Crystal & Space group & System & Functional & Result \\
\hline
Ga2In2Sb3P & P-42m & SL with (m, n) = (2, 2) & PET-OMAD-S (machine-learned potential) & Voigt–Reuss–Hill shear modulus 22.83 GPa; E_Hill 59.40 GPa; Poisson's ratio (Hill) 0.301; empirical-model Hv 3.447 GPa; isotropic aggregate V_P 3.830 km s⁻¹; v_t (polycrystal) 2.043 km s⁻¹ \\
CdHgSSe & P222 & 2 + 2 superlattice & PET-MAD-S 1.6 (machine-learned potential) & Voigt–Reuss–Hill shear modulus 13.88 GPa; E_Hill 38.23 GPa; Poisson's ratio (Hill) 0.377; isotropic aggregate V_P 3.315 km s⁻¹; v_t (polycrystal) 1.473 km s⁻¹; Debye temperature from elastic wave velocities 163.9 K \\
Mn6AgZnCN & P4/mmm & 2 + 2 superlattice & PET-OMat-S (machine-learned potential) & Voigt–Reuss–Hill shear modulus 51.10 GPa; E_Hill 129.2 GPa; elastic stiffness coefficient c11 144.4 GPa; elastic stiffness coefficient c12 33.55 GPa; elastic stiffness coefficient c13 73.32 GPa; elastic stiffness coefficient c33 205.4 GPa \\
FeMnNi2 & P-6m2 & SL with (m, n) = (1, 1) & SevenNet-l3i5 (machine-learned potential) & Voigt–Reuss–Hill shear modulus 85.64 GPa; E_Hill 222.2 GPa; elastic stiffness coefficient c11 294.3 GPa; elastic stiffness coefficient c12 103.5 GPa; elastic stiffness coefficient c13 95.07 GPa; elastic stiffness coefficient c33 511.9 GPa \\
B2 MgLi & - & - & SevenNet-0 (machine-learned potential) & Voigt–Reuss–Hill shear modulus 10.84 GPa; E_Hill 28.80 GPa; elastic stiffness coefficient c11 33.38 GPa; elastic stiffness coefficient c12 25.12 GPa; elastic stiffness coefficient c44 20.22 GPa; Poisson's ratio (Hill) 0.328 \\
SnK2GeSb2 & P3m1 & SL with (m, n) = (1, 1) & PBEsol & Voigt–Reuss–Hill shear modulus 15.00 GPa; E_Hill 37.56 GPa; maximum phonon frequency at Γ (simulation cell) 201.8 cm-1; Poisson's ratio (Hill) 0.252; isotropic aggregate V_P 3.274 km s⁻¹; v_t (polycrystal) 1.885 km s⁻¹ \\
Zn2HgCdSe2Te2 & Pc & SL with (m, n) = (2, 2) & PET-OMat-S (machine-learned potential) & Voigt–Reuss–Hill shear modulus 17.99 GPa; E_Hill 47.21 GPa; Poisson's ratio (Hill) 0.312; isotropic aggregate V_P 3.328 km s⁻¹; v_t (polycrystal) 1.738 km s⁻¹; Debye temperature from elastic wave velocities 186.6 K \\
La2AlGaO6 & P4/mmm & 1 + 1 superlattice & MACE-MPA-0 (machine-learned potential) & Voigt–Reuss–Hill shear modulus 108.5 GPa; E_Hill 274.8 GPa; Poisson's ratio (Hill) 0.267; isotropic aggregate V_P 7.096 km s⁻¹; v_t (polycrystal) 4.003 km s⁻¹; Debye temperature from elastic wave velocities 586.6 K \\
Cd3ZnS2TeSe & Pm & 1 + 1 superlattice & Stillinger-Weber (force field) & Voigt–Reuss–Hill shear modulus 31.78 GPa; E_Hill 81.16 GPa; maximum phonon frequency at Γ (simulation cell) 403.6 cm-1; Poisson's ratio (Hill) 0.277; isotropic aggregate V_P 4.399 km s⁻¹; v_t (polycrystal) 2.443 km s⁻¹ \\
zinc-blende AlP & - & - & GFN1-xTB (tight binding) & Voigt–Reuss–Hill shear modulus 37.89 GPa; E_Hill 96.13 GPa; elastic stiffness coefficient c11 102.5 GPa; elastic stiffness coefficient c12 52.64 GPa; elastic stiffness coefficient c44 50.14 GPa; Poisson's ratio (Hill) 0.269 \\
Cu3PtNiCo & P3m1 & SL with (m, n) = (1, 1) & MACE-MPA-0 (machine-learned potential) & Voigt–Reuss–Hill shear modulus 63.80 GPa; E_Hill 169.7 GPa; elastic stiffness coefficient c11 290.5 GPa; elastic stiffness coefficient c12 129.7 GPa; elastic stiffness coefficient c13 94.51 GPa; elastic stiffness coefficient c33 282.7 GPa \\
Y2Nb2N4SeS & P-6m2 & 1 + 1 superlattice & PET-MAD-S 1.6 (machine-learned potential) & Voigt–Reuss–Hill shear modulus 51.45 GPa; E_Hill 138.9 GPa; elastic stiffness coefficient c11 227.4 GPa; elastic stiffness coefficient c12 155.7 GPa; elastic stiffness coefficient c13 94.75 GPa; elastic stiffness coefficient c33 246.2 GPa \\
Ru4NbTaTi2 & P4/mmm & SL with (m, n) = (1, 1) & MACE-MPA-0 (machine-learned potential) & Voigt–Reuss–Hill shear modulus 65.35 GPa; E_Hill 178.1 GPa; elastic stiffness coefficient c11 346.6 GPa; elastic stiffness coefficient c12 129.1 GPa; elastic stiffness coefficient c13 178.7 GPa; elastic stiffness coefficient c33 277.7 GPa \\
Al4GaInP2As4 & Pmm2 & SL with (m, n) = (1, 1) & GFN1-xTB (tight binding) & Voigt–Reuss–Hill shear modulus 27.55 GPa; E_Hill 72.41 GPa; Poisson's ratio (Hill) 0.314; empirical-model Hv 4.160 GPa; isotropic aggregate V_P 5.015 km s⁻¹; v_t (polycrystal) 2.610 km s⁻¹ \\
NbTiHfN3 & P3m1 & - & PET-OMAD-S (machine-learned potential) & Voigt–Reuss–Hill shear modulus 143.8 GPa; E_Hill 367.6 GPa; elastic stiffness coefficient c11 448.5 GPa; elastic stiffness coefficient c12 149.7 GPa; elastic stiffness coefficient c13 222.3 GPa; elastic stiffness coefficient c33 405.2 GPa \\
Al2AsP & R3m & 1 + 1 superlattice & SevenNet-0 (machine-learned potential) & Voigt–Reuss–Hill shear modulus 36.18 GPa; E_Hill 94.72 GPa; Poisson's ratio (Hill) 0.309; empirical-model Hv 5.463 GPa; isotropic aggregate V_P 6.605 km s⁻¹; v_t (polycrystal) 3.472 km s⁻¹ \\